Simulation summary

(110)-oriented W with a (2×1) superstructure of O in threefold hollows (one O per two surface W atoms), tetrakis(dimethylamido)hafnium adsorbed on a full inhibitor layer of butanethiol (bound by BuSH → C4H9S* + ½ H2; 5.3 per nm²), less one molecule per cell,, 1.70 nm² supercell by transition-state theory on optB88-vdW//r2SCAN+rVV10 (remark: not checked against measurements; the reference layer relaxed to a lower form; with estimated vibrations) => log10 of the rate constant of molecular desorption in s⁻¹ (150 °C) 10.4, log10 of the rate constant of molecular desorption in s⁻¹ (250 °C) 12.1